Calculated properties

| formula | symmetry | case | functional | remark | result |
|---|---|---|---|---|---|
| In3AlP2Sb2 | Amm2 | +1% uniaxial strain along [100] | GGA-PBEsol | - | E_strain 0.632 meV atom⁻¹; applied uniaxial stress (σ > 0 for tension) 0.688 GPa |
| Y₄CNS₂ | P2/m | biaxially strained by -0.8% in the (001) plane | PET-MAD-S 1.6 (machine-learned potential) | - | E_strain 1.675 meV atom⁻¹; average in-plane stress (tensile positive) -1.843 GPa |
| Fe₄TiSi₃ | P4/mmm | biaxially strained by +1% in the (001) plane | MACE-MPA-0 (machine-learned potential) | - | E_strain 3.070 meV atom⁻¹; average in-plane stress (tensile positive) 4.474 GPa |
| CaZrSiGeO7 | P1 | -2.4% biaxial strain in the (001) plane, other dimensions held | rigid-ion Morse (force field) | - | E_strain 17.53 meV atom⁻¹; average in-plane stress (tensile positive) -9.428 GPa |
| AgAlS₂ (silver aluminum sulfide) | P3m1 | uniaxial [112̄0] strain of +0.5% | PET-OMat-S (machine-learned potential) | doubtful: this method may have relaxed the cell to another structure than the given one | E_strain -1.904 meV atom⁻¹; applied uniaxial stress (σ > 0 for tension) 0.315 GPa |
| RuCo2Ni | Cm | +1.5% shear strain between [100] and [010] | PET-OMat-S (machine-learned potential) | - | E_strain 0.683 meV atom⁻¹; shear stress σs 1.216 GPa |
| φ-AgIn2 | I4/mcm | +0.75% uniaxial strain along [001] | r2SCAN+SOC | doubtful: the k-mesh, or the interpolation on it, may be too coarse | E_strain 0.108 meV atom⁻¹; applied uniaxial stress (σ > 0 for tension) 0.477 GPa |
| α-GeSe | Pnma | -1.5% biaxial strain in the (001) plane | r2SCAN+rVV10 | - | E_strain 1.755 meV atom⁻¹; average in-plane stress (tensile positive) -0.826 GPa |